Computed values

disodium disilicate (Ccc2) (-0.5% (001) biaxial strain) was studied in DFT-PBE, where its total energy per atom referenced to zero strain equals 0.424 meV/atom and its direction-averaged in-plane stress σ_ip (positive for tension) equals -0.736 GPa. CuMnAlF6 (P-31c) was studied in PBE+U, where its total magnetic moment per atom equals 0.6 Bohr magnetons per atom. the iridium boride Ir2B3 (C2/m) (under uniaxial strain of +1.5% in the [001] direction) was studied in DFT-r2SCAN, where its a equals 10.42 Å, its b lattice parameter equals 3.133 Å, its lattice parameter c equals 6.234 Å, its density ρ equals 13.61 g/cm^3, its mean NN distance equals 2.005 Å and its distance from boron to the closest atom in its first coordination shell equals 1.798 Å. In2Ga3As5 (C2) (-1.2% uniaxial strain along [100]) was studied in SevenNet-l3i5 (machine-learned potential), where its volume equals 26 Å3/atom. the ruthenium cobalt nickel silicide RuCo2NiSi8 (P4/mmm) was studied in SevenNet-l3i5 (machine-learned potential), where its second-order elastic constant C44 equals 54.99 GPa, its Poisson's ratio (Voigt–Reuss–Hill average) equals 0.429, its isotropic aggregate V_P equals 6.316 km/s, its transverse elastic wave velocity in the polycrystal equals 2.223 km/s and its Debye temperature from elastic constants equals 316.1 K. Within DFT-r2SCAN, Ge2N8SiSn3 (Pm) is found to have an electron band mass of 0.21 m_e. Within HSE06@PBE, BInN2 (Amm2) is found to have a theoretical direct band gap of 1.610 eV. ScV2N2Br (P-6m2) was studied in DFT (LDA), where its theoretical band gap E_g equals 0.0 eV. Cs2NaBiF6 (Fm-3m) was studied in DFT-r2SCAN, where its m_h* (harmonic average over directions) equals 5.737 m_e. NiAs-type rhodium monotelluride was studied in DFT-PBE, where its D(E) averaged from about 0.2 eV below to about 0.2 eV above E_F equals 0.611 states/eV per atom. Within DFT-PBEsol, SnSe (P42/mmc) (on the lattice of PtSe) (remark: doubtful) is found to have a D(E) averaged from about 0.2 eV below to about 0.2 eV above E_F of 0.474 states/eV per atom. Within DFT-PBEsol, CSi2O6 (C222) is found to have a volume of 12 Å3/atom. Within MACE-MPA-0 (machine-learned potential), Cu4OS (P-43m) is found to have a volume of 17 Å3/atom. Within DFT-PBEsol, GePdPtSi (Pm) is found to have a distance from platinum to the closest atom in its first coordination shell of 2.415 Å and a longest Pt–X distance (X = first-shell neighbor) of 2.936 Å. the lead cadmium telluride PbCdTe2 (P3m1) was studied in DFT-HSE06, where its theoretical direct band gap equals 1.971 eV. BST 50/50 (P4/mmm) was studied in DFT-PBEsol, where its volume equals 12 Å3/atom. Within DFT-PBEsol, the hafnium vanadium nitride HfVN2 (P4/mmm) (AFM, alternating (110) planes) is found to have a total magnetic moment per atom of 0.0 Bohr magnetons per atom. Within DFT-PBE, HfO8Si2Sn (I-4m2) (biaxially strained by +2% in the (110) plane, cell otherwise fixed) is found to have a theoretical band gap E_g of 2.3 eV. elemental ruthenium was studied in DFT-PBE, where its D(E) averaged from about 0.2 eV below to about 0.2 eV above E_F equals 0.812 states/eV per atom and its average v_F equals 6.702 10⁵ m/s. Within DFT-PBE, Hf2O8SiSn (I-4m2) (+1% (001) biaxial strain) is found to have a volume of 12 Å3/atom. Within DFT-PBE, B2 rhodium aluminide (P = 12 GPa) is found to have a D(E) averaged from about 0.2 eV below to about 0.2 eV above E_F of 0.254 states/eV per atom and an average v_F of 5.957 10⁵ m/s. Within DFT-r2SCAN, the tantalum tungsten oxide TaWO4 (P-421m) (under uniaxial strain of -1.5% in the [100] direction) is found to have a volume of 11 Å3/atom. Ti2TaMoCo8 intermetallic (P3m1) was studied in DFT-PBE, where its volume equals 12 Å3/atom. Within PBE+U, Gd2Mn2Al (Cmce) is found to have a volume of 21 Å3/atom. Within DFT-HSE06, an isolated sheet of ordered GaTe0.5Se0.5 (biaxial in-plane strain ε = +1%) is found to have a theoretical band gap E_g of 2.1 eV. An isolated sheet of indium(II) telluride (lattice fixed to that of InSe) was studied in DFT-PBEsol, where its theoretical direct band gap equals 1.948 eV. Within LDA (VWN), Fe2PtPd intermetallic (Cmmm) (P = 8 GPa) is found to have a total magnetic moment per atom of 1.6 Bohr magnetons per atom. ordered Ge0.5Si0.5O2 (Fmmm) (P = 4 GPa) was studied in DFT (LDA), where its electron band mass equals 0.56 m_e. zirconium(IV) selenide (P-3m1) was studied in GFN1-xTB (tight binding) (remark: doubtful: it relaxed to a cell whose proportions differ from the given one's by over 8%; without LO-TO splitting), where its highest optical phonon frequency at Γ equals 188 cm^-1. Within DFT-PBEsol, the platinum hydride PtH4 (I41md) (-2% (001) biaxial strain) is found to have a volume of 8 Å3/atom. Pb4SnSe4Te (R3m) was studied in rev-vdW-DF2 (remark: doubtful: the gap is so narrow that the bands may be inverted), where its m_h* (harmonic average over directions) equals 0.102 m_e. the thallium indium phosphide TlInP2 (R3m) was studied in PBE+D4, where its theoretical band gap E_g equals 0.0 eV.